Calculated properties

When polar orthorhombic (Pca21) HfO2 with Al on 3.12% of the cation sites and V on 3.12% of the cation sites (stress-free, one quasi-random Hf30AlVO64 cell) is calculated with r2SCAN meta-GGA, the mean static permittivity (at fixed strain) is 25.0, the static permittivity along the long axis a (at fixed strain) is 21.6, the static permittivity along b (at fixed strain) is 27.3 and the static permittivity along the polar axis c (at fixed strain) is 26.2.

When monoclinic P21/c Hf<sub>0.5</sub>Zr<sub>0.5</sub>O<sub>2</sub> co-doped with Y (3.12%) and Ta (3.12%) on the cation sublattice (relaxed lattice parameters and positions (zero stress), one Hf<sub>15</sub>Zr<sub>15</sub>YTaO<sub>64</sub> SQS, no configurational averaging) is calculated with HSE06 hybrid DFT, the mean static permittivity (at fixed strain) is 18.3, the lowest principal static permittivity (at fixed strain) is 15.4, the middle principal static permittivity (at fixed strain) is 18.9 and the highest principal static permittivity (at fixed strain) is 20.7.

We ran DFT (PBEsol) on tetragonal (P42/nmc) ZrO2 with Nd on 6.25% of the cation sites and compensating vacancies on 1.56% of the O sites (clamped to the polar phase's (111) plane at 0% biaxial strain, in its own lowest orientation, one quasi-random Zr30Nd2O63 cell) (remark: the same calculation in r2SCAN+rVV10 missed its lab check; the tetragonal cell is distorted, and is tetragonal only on average) and found that its mean static permittivity (at fixed strain) is 46.2, its static permittivity normal to the film (at fixed strain, with its fourfold axis at about 55° to the film's normal) is 47.4, its lowest principal static permittivity (at fixed strain) is 25.2, its middle principal static permittivity (at fixed strain) is 44.0 and its highest principal static permittivity (at fixed strain) is 69.4.

We ran DFT (PBEsol) on In-doped anatase TiO<sub>2</sub> with 2 In substituting for Ti and 1 oxygen vacancy per 8 formula units (minimum-energy configuration among those examined, no residual stress, sp. gr. P1, anatase parent-cell axes (a ≤ b), monodomain at constant strain and 0 K) (remark: the same calculation in r2SCAN+rVV10 missed its lab check; the anatase cell is probably only metastable; the anatase cell is partly reconstructed) and found that its mean static permittivity is 21.0, its static permittivity along a is 15.7, its static permittivity along b is 26.2 and its static permittivity along c is 21.2.

When polar orthorhombic HfO<sub>2</sub> with Ce substituting for 6.25% of the cations (relaxed lattice parameters and positions (zero stress), one Hf<sub>30</sub>Ce<sub>2</sub>O<sub>64</sub> SQS, no configurational averaging) is calculated with HSE06 hybrid DFT, the mean static permittivity (at fixed strain) is 22.0, the static permittivity along the long axis a (at fixed strain) is 19.3, the static permittivity along b (at fixed strain) is 23.6 and the static permittivity along the polar axis c (at fixed strain) is 23.0.

When monoclinic P21/c ZrO<sub>2</sub> co-doped with Y (12.5%) and W (6.25%) on the cation sublattice (relaxed lattice parameters and positions (zero stress), one Zr<sub>26</sub>Y<sub>4</sub>W<sub>2</sub>O<sub>64</sub> SQS, no configurational averaging) is calculated with DFT-LDA, the mean static permittivity (at fixed strain) is 20.3, the lowest principal static permittivity (at fixed strain) is 16.3, the middle principal static permittivity (at fixed strain) is 21.3 and the highest principal static permittivity (at fixed strain) is 23.3.

When tetragonal (P42/nmc) ZrO2 with La on 6.25% of the cation sites, Ti on 3.12% of the cation sites and compensating vacancies on 1.56% of the O sites (stress-free, one quasi-random Zr29La2TiO63 cell) is calculated with r2SCAN+rVV10 (remark: this method missed its lab check), the mean static permittivity (at fixed strain) is 40.7, the lowest principal static permittivity (at fixed strain) is 23.1, the middle principal static permittivity (at fixed strain) is 46.1 and the highest principal static permittivity (at fixed strain) is 53.1.

When tetragonal (P42/nmc) ZrO2 with La on 6.25% of the cation sites and compensating vacancies on 1.56% of the O sites, with the dopants filling adjacent cation planes in turn, normal to the polar phase's c axis (stress-free, Zr30La2O63 cell) is calculated with DFT-LDA (remark: the same calculation in r2SCAN+rVV10 missed its lab check), the mean static permittivity (at fixed strain) is 34.9, the lowest principal static permittivity (at fixed strain) is 25.5, the middle principal static permittivity (at fixed strain) is 36.5 and the highest principal static permittivity (at fixed strain) is 42.6.

We ran r2SCAN+rVV10 on tetragonal (P42/nmc) ZrO2 with Y on 6.25% of the cation sites and compensating vacancies on 1.56% of the O sites (clamped to the polar phase's (111) plane at 0% biaxial strain, in its own lowest orientation, one quasi-random Zr30Y2O63 cell) (remark: this method missed its lab check) and found that its mean static permittivity (at fixed strain) is 40.7, its static permittivity normal to the film (at fixed strain, with its fourfold axis at about 55° to the film's normal) is 39.6, its lowest principal static permittivity (at fixed strain) is 20.5, its middle principal static permittivity (at fixed strain) is 50.2 and its highest principal static permittivity (at fixed strain) is 51.3.

When aluminum and titanium co-doped monoclinic Hf<sub>0.5</sub>Zr<sub>0.5</sub>O<sub>2</sub> (P21/c) on 12.5% and 6.25% of cation sites respectively, with 3.12% of O sites vacant for charge compensation (relaxed lattice parameters and positions (zero stress), one Hf<sub>13</sub>Zr<sub>13</sub>Al<sub>4</sub>Ti<sub>2</sub>O<sub>62</sub> SQS, no configurational averaging) is calculated with HSE06 hybrid DFT, the mean static permittivity (at fixed strain) is 18.4, the lowest principal static permittivity (at fixed strain) is 16.0, the middle principal static permittivity (at fixed strain) is 18.9 and the highest principal static permittivity (at fixed strain) is 20.5.

When monoclinic (P21/c) HfO2 with La on 12.5% of the cation sites and compensating vacancies on 3.12% of the O sites (clamped to the polar phase's (111) plane at +2% biaxial strain, in its own lowest orientation, one quasi-random Hf28La4O62 cell) is calculated with r2SCAN meta-GGA (remark: not checked against measurements), the mean static permittivity (at fixed strain) is 20.2, the static permittivity normal to the film (at fixed strain, with its long axis at about 55° to the film's normal, its twofold axis at about 55° to the film's normal and the normal within its obtuse angle) is 20.5, the mean optical permittivity is 4.59, the lowest principal static permittivity (at fixed strain) is 17.5, the middle principal static permittivity (at fixed strain) is 20.4 and the highest principal static permittivity (at fixed strain) is 22.6.

We ran r2SCAN meta-GGA on Ce-doped tetragonal HfO<sub>2</sub> (P42/nmc) with 6.25% of the cation sites substituted (film constrained in plane to the (001) net of the polar phase, biaxially strained by 0%, own lowest-energy orientation, alloy modeled by one Hf<sub>30</sub>Ce<sub>2</sub>O<sub>64</sub> SQS) (remark: the same calculation in r2SCAN+rVV10 missed its lab check; the tetragonal cell is distorted, and is tetragonal only on average; functionals disagree widely) and found that its mean static permittivity (at fixed strain) is 28.2, its static permittivity normal to the film (at fixed strain, with its fourfold axis in the film's plane) is 35.2, its lowest principal static permittivity (at fixed strain) is 18.1, its middle principal static permittivity (at fixed strain) is 31.0 and its highest principal static permittivity (at fixed strain) is 35.3.